Calculated properties

hexagonal BN, Mg-B pair (Mg_B–B_N)
functional: HSE06 hybrid DFT
remark: B_N–Mg_B(-3) has rearranged away from the named sites; B_N–Mg_B(-3) may not be converged
binding energy (positive if they attract) (B_N(-2) + Mg_B(-1) → B_N–Mg_B(-3)): 0.10 eV

cubic diamond (C), N-Al pair (N_C–Al_C)
functional: r2SCAN meta-GGA
binding energy (positive if they attract) (Al_C(0) + N_C(+1) → Al_C–N_C(+1)): 2.34 eV
binding energy (positive if they attract) (Al_C(-1) + N_C(+1) → Al_C–N_C(0)): 3.09 eV
binding energy (positive if they attract) (Al_C(-1) + N_C(0) → Al_C–N_C(-1)): 1.90 eV
binding energy (positive if they attract) (Al_C(-1) + N_C(-1) → Al_C–N_C(-2)): 1.33 eV

α-Al2O3 (R-3c), Si on Al's site next to Zr on Al's site
functional: r2SCAN meta-GGA
remark: some electrons of Si_Al–Zr_Al(-4) may be the host's own; some electrons of Si_Al(-3) may be the host's own
binding energy (positive if they attract) (Si_Al(-3) + Zr_Al(-1) → Si_Al–Zr_Al(-4)): 2.07 eV

β-SiC, vacancy-O pair (v_Si–O_C)
functional: r2SCAN meta-GGA
remark: v_Si can rearrange into a lower defect
binding energy (positive if they attract) (O_C(+2) + v_Si(-1) → O_C–v_Si(+1)): 3.40 eV
binding energy (positive if they attract) (O_C(+1) + v_Si(-1) → O_C–v_Si(0)): 4.10 eV
binding energy (positive if they attract) (O_C(0) + v_Si(-1) → O_C–v_Si(-1)): 4.04 eV

monoclinic ZrO₂, Si-Sc pair (Si_Zr–Sc_Zr)
functional: HSE06 hybrid DFT
remark: some electrons of Sc_Zr–Si_Zr(-3) may be the host's own; some electrons of Si_Zr(-2) may be the host's own
binding energy (positive if they attract) (Sc_Zr(-1) + Si_Zr(-2) → Sc_Zr–Si_Zr(-3)): -0.12 eV

low quartz (SiO₂), B-Al pair (B_Si–Al_Si)
functional: r2SCAN meta-GGA
binding energy (positive if they attract) (Al_Si(-1) + B_Si(0) → Al_Si–B_Si(-1)): 0.55 eV
binding energy (positive if they attract) (Al_Si(-1) + B_Si(-1) → Al_Si–B_Si(-2)): -1.10 eV

rutile SnO2 (P42/mnm), In on Sn's site next to N on O's site
functional: HSE06 hybrid DFT
binding energy (positive if they attract) (Fermi level at mid-gap): 0.10 eV
binding energy (positive if they attract) (Fermi level at the conduction band's bottom): -0.46 eV
binding energy (positive if they attract) (between neutral defects): 0.63 eV

ordered Hf₀.₅Zr₀.₅O₂ (Pc), O-H pair (Oᵢ–Hᵢ), ordered alloy
functional: HSE06 hybrid DFT
binding energy (positive if they attract) (Fermi level at mid-gap): 0.76 eV
binding energy (positive if they attract) (between neutral defects): 2.75 eV

bixbyite In2O3 (Ia-3), Al on In's site next to Si on In's site
functional: HSE06 hybrid DFT
binding energy (positive if they attract) (Fermi level at mid-gap): 0.17 eV
binding energy (positive if they attract) (Fermi level at the conduction band's bottom): 0.17 eV
binding energy (positive if they attract) (between neutral defects): 0.17 eV

alpha-quartz GeO₂, Al-Al pair (Al_Ge–Al_Ge)
functional: r2SCAN meta-GGA
remark: the host may rearrange around Al_Ge–Al_Ge(+1); a lower state of Al_Ge–Al_Ge(+1) may be missing
binding energy (positive if they attract) (Al_Ge(0) + Al_Ge(+1) → Al_Ge–Al_Ge(+1)): 0.60 eV

zinc-blende InP (F-43m), Cd on In's site next to interstitial H
functional: HSE06 hybrid DFT
binding energy (positive if they attract) (Cd_In(-1) + H_i(+1) → Cd_In–H_i(0)): 0.82 eV

ZnO, Si-N pair (Si_Zn–N_O)
functional: HSE06 hybrid DFT
remark: the host may rearrange around N_O(+3)
binding energy (positive if they attract) (Fermi level at the valence band's top): -1.16 eV

β-Ga₂O₃ (C2/m), Li-Ca pair (Li_Ga–Ca_Ga)
functional: HSE06 hybrid DFT
remark: the host may rearrange around Ca_Ga–Li_Ga(+1)
binding energy (positive if they attract) (Ca_Ga(0) + Li_Ga(+1) → Ca_Ga–Li_Ga(+1)): 1.59 eV

Si, F-S pair (Fᵢ–S_Si)
functional: r2SCAN meta-GGA
binding energy (positive if they attract) (S_Si(0) + F_i(+1) → S_Si–F_i(+1)): 1.75 eV
binding energy (positive if they attract) (S_Si(+1) + F_i(-1) → S_Si–F_i(0)): 1.53 eV

monoclinic HfO₂ (P2₁/c), Zr-Ba pair (Zr_Hf–Ba_Hf)
functional: HSE06 hybrid DFT
remark: the host may rearrange around Ba_Hf–Zr_Hf(+1); a lower state of Ba_Hf–Zr_Hf(+1) may be missing; the host may rearrange around Ba_Hf(+1); a lower state of Ba_Hf(+1) may be missing
binding energy (positive if they attract) (Ba_Hf(+1) + Zr_Hf(0) → Ba_Hf–Zr_Hf(+1)): -0.02 eV

wurtzite AlN (P63mc), Ca on Al's site next to interstitial H
functional: HSE06 hybrid DFT
binding energy (positive if they attract) (Ca_Al(0) + H_i(+1) → Ca_Al–H_i(+1)): 1.10 eV
binding energy (positive if they attract) (Ca_Al(-1) + H_i(+1) → Ca_Al–H_i(0)): 1.63 eV
binding energy (positive if they attract) (Ca_Al(-1) + H_i(-1) → Ca_Al–H_i(-2)): -0.25 eV